1. C10H10N4O6Zn (P2_1/c): r2SCAN+rVV10 shifted to the HSE06 gap refractive index at long wavelengths 1.76, electronic permittivity 3.08, refractive index at 589 nm 1.79, birefringence at long wavelengths 0.358, birefringence at 589 nm 0.386, Abbe number 31
2. YNiSi2 (R-3m): r²SCAN field gradient Vzz (Y) 2.24 ×10²¹ V/m², field gradient's asymmetry (Y) 0.00, field gradient Vzz (Ni) -2.81 ×10²¹ V/m², field gradient's asymmetry (Ni) 0.00, quadrupole coupling size (Ni) 11.0 MHz, highest NQR line (Ni) 5.50 MHz
3. La2PtCu (P2_1/m): r²SCAN states at the Fermi level 0.94 per eV per atom
4. La2Pd4GaSi3 (P-4m2): r²SCAN absorption of a small sphere in water (400 to 700 nm) 27 μm²/μm³, absorption of a small sphere in water (700 to 1350 nm) 6.4 μm²/μm³
5. W2TeSe3 (P3m1): r2SCAN+rVV10 bulk modulus 50 GPa
6. VRhIr (Cmcm): r²SCAN (remark: metallic, and in good metals electrons carry most of the heat) bulk over shear modulus 2.21, longitudinal sound speed 5.80 km/s, transverse sound speed 3.08 km/s, mean sound speed 3.44 km/s, Debye temperature 429 K, minimum lattice thermal conductivity 1.2 W/(m K)
7. SrPdZn (P-6m2): r²SCAN interband ε2 (0.5 eV) 48, interband ε2 (0.75 eV) 16, interband ε2 (1 eV) 7.2, interband ε2 (1.25 eV) 12, interband ε2 (1.5 eV) 16, interband ε2 (2 eV) 12
8. AcMg2Pt (Cmcm): r²SCAN states at the Fermi level per eV per atom of its element (Ac 6d) 0.86, states at the Fermi level per eV per atom of its element (Ac 5f) 0.18, states at the Fermi level per eV per atom of its element (Pt 5d) 0.13
9. Cu2ZnSiSe2S2 (C2): r²SCAN band centre from the valence band top (filled shells, Se 4p) -3.83 eV, electrons per atom (filled shells, S 3p) 4.9, band centre from the valence band top (filled shells, S 3p) -4.52 eV
10. Bi2Sn3Te6 (R3m): r2SCAN+rVV10 permittivity at 633 nm (ε1) 7.1, permittivity at 633 nm (ε2) 33
11. ZnSeF (C2): r2SCAN shifted to the HSE06 gap refractive index at long wavelengths 1.99, electronic permittivity 3.98, refractive index at 589 nm 2.10, birefringence at long wavelengths 0.329, birefringence at 589 nm 0.430, onset of direct absorption at 1 per μm 2.76 eV
12. TaMoC (P4/nmm): r²SCAN interband ε2 (3 eV) 13, interband ε2 (5 eV) 16
13. NbCl4 (C2/m): r2SCAN+rVV10 elastic constant (C44) 7.8 GPa, elastic constant (C55) 5.0 GPa, elastic constant (C66) 8.1 GPa, elastic constant (C15) -2.6 GPa, elastic constant (C25) 1.1 GPa, elastic constant (C35) 0.4 GPa
14. YNi2Cu4 (I4/mmm): r²SCAN colour CIELAB (L*) 79, colour CIELAB (a*) 1, colour CIELAB (b*) 3, colour CIELAB (C*) 4
15. KHg2 (Imma): r²SCAN shear modulus 6.0 GPa, Young's modulus 15.9 GPa, Poisson ratio 0.34, density 7.67 g/cm³, hydrostatic bulk modulus 15.8 GPa, universal anisotropy index 0.78; vs experimental value: density 7.95 g/cm³ (α, KHg2 type, orthorhombic)
16. Cu5Zn (Amm2): r²SCAN volume 11.8 Å³/atom